{"formula": "AlMg4Ca5", "sg": "No. 123", "case": "neutral Ca_{Al} center, 40-atom cell", "xc": "DFT-r2SCAN", "average outward relaxation of the first-neighbor shell around the defect [Å]": 0.199, "maximum host-atom displacement Δr_max [Å]": 0.244}
{"formula": "CoPt4Ni3Si8", "sg": "Pm", "case": "neutral Co-on-Pt antisite (site 4 of 4), 32-atom cell", "xc": "DFT-r2SCAN", "average outward relaxation of the first-neighbor shell around the defect [Å]": -0.076, "maximum host-atom displacement Δr_max [Å]": 0.121}
{"formula": "CuMg2Ca2P3", "sg": "No. 194", "case": "neutral P_{Cu} center, 48-atom cell", "xc": "DFT-r2SCAN", "average outward relaxation of the first-neighbor shell around the defect [Å]": 0.214, "maximum host-atom displacement Δr_max [Å]": 0.214}
{"formula": "Cu2Sc5", "sg": "No. 15", "case": "neutral Cu_{Sc} center (next to 2 Cu), 28-atom cell", "xc": "DFT-r2SCAN", "average outward relaxation of the first-neighbor shell around the defect [Å]": -0.004, "maximum host-atom displacement Δr_max [Å]": 0.367}
{"formula": "Ag3Pd4Te", "sg": "No. 139", "case": "neutral V_{Pd} center, 32-atom cell", "xc": "DFT-r2SCAN", "average outward relaxation of the first-neighbor shell around the defect [Å]": -0.036, "maximum host-atom displacement Δr_max [Å]": 0.119}
{"formula": "Nb5Ge", "sg": "No. 65", "case": "neutral V_{Nb} center (site 2 of 3), 24-atom cell", "xc": "DFT-r2SCAN", "remark": "doubtful: the result may have an error that comes from the set-up or the analysis", "average outward relaxation of the first-neighbor shell around the defect [Å]": -0.015}
{"formula": "Rh2Pt3", "sg": "I4/mmm", "case": "neutral Rh vacancy, 45-atom cell", "xc": "DFT-r2SCAN", "average outward relaxation of the first-neighbor shell around the defect [Å]": -0.054, "maximum host-atom displacement Δr_max [Å]": 0.059}
{"formula": "NaLa2IrO6", "sg": "P21/c", "case": "neutral O vacancy (site 3 of 3), 40-atom cell", "xc": "DFT-r2SCAN", "average outward relaxation of the first-neighbor shell around the defect [Å]": 0.007, "maximum host-atom displacement Δr_max [Å]": 0.409}
{"formula": "AlGa2In3Sb6", "sg": "No. 3", "case": "neutral Al_{Ga} center, 24-atom cell", "xc": "DFT-r2SCAN", "average outward relaxation of the first-neighbor shell around the defect [Å]": 0.008, "maximum host-atom displacement Δr_max [Å]": 0.009}
{"formula": "HfZrSe2Te2", "sg": "P-3m1", "case": "neutral Te-on-Se antisite (next to 3 Hf), 48-atom cell", "xc": "r2SCAN+D3(BJ)", "average outward relaxation of the first-neighbor shell around the defect [Å]": 0.066, "maximum host-atom displacement Δr_max [Å]": 0.080}
{"formula": "FeTi2LaO6", "sg": "No. 146", "case": "neutral Ti_{La} center, 40-atom cell", "xc": "DFT-r2SCAN", "average outward relaxation of the first-neighbor shell around the defect [Å]": -0.470, "maximum host-atom displacement Δr_max [Å]": 0.471}
{"formula": "MoNb2TaS8", "sg": "No. 187", "case": "neutral V_{S} center (site 4 of 4), 48-atom cell", "xc": "r2SCAN+D3(BJ)", "average outward relaxation of the first-neighbor shell around the defect [Å]": 0.180, "maximum host-atom displacement Δr_max [Å]": 0.438}
{"formula": "ZnCuLuAs2", "sg": "No. 156", "case": "neutral V_{Zn} center, 30-atom cell", "xc": "DFT-r2SCAN", "average outward relaxation of the first-neighbor shell around the defect [Å]": -0.073, "maximum host-atom displacement Δr_max [Å]": 0.126}
{"formula": "Ti4NbCN4", "sg": "R3m", "case": "neutral Nb vacancy, 40-atom cell", "xc": "DFT-r2SCAN", "average outward relaxation of the first-neighbor shell around the defect [Å]": 0.028, "maximum host-atom displacement Δr_max [Å]": 0.103}
{"formula": "InAg12Au3", "sg": "No. 123", "case": "neutral V_{Ag} center (site 5 of 5), 32-atom cell", "xc": "DFT-r2SCAN", "average outward relaxation of the first-neighbor shell around the defect [Å]": -0.036, "maximum host-atom displacement Δr_max [Å]": 0.103}
{"formula": "AlPt3Ca2Ge4", "sg": "No. 115", "case": "neutral V_{Pt} center (4-fold site), 30-atom cell", "xc": "DFT-r2SCAN", "average outward relaxation of the first-neighbor shell around the defect [Å]": 0.013, "maximum host-atom displacement Δr_max [Å]": 0.134}